Simulation summary

MgRhPdGa (F4̄3m, cubic) / HSE12s (remark: without LO-TO splitting) / maximum zone-center phonon frequency (no LO-TO splitting) 306 1/cm
Pb₂MgSe₂Te (Immm, orthorhombic) / HISS+SOC / computed band gap 0.42 eV